[r²SCAN+rVV10] SrIn2Ta2O7 in C2/m: rigidity modulus = 55.4 GPa, Young's modulus of elasticity = 137 GPa
[r²SCAN] SrMoO4 (strontium molybdate(VI)) in P4/nbm: rigidity modulus = 36 GPa, Young's modulus of elasticity = 93 GPa; vs experimental value: SrMoO4 (I41/a): shear modulus 33 GPa, Young's modulus 87 GPa
[GGA-PBE] WIr3 in Pm-3m: rigidity modulus = 211.1 GPa, Young's modulus of elasticity = 527 GPa
[GGA-PBE] Y4Cu7Be2Si7 in P1: rigidity modulus = 72 GPa, Young's modulus of elasticity = 178 GPa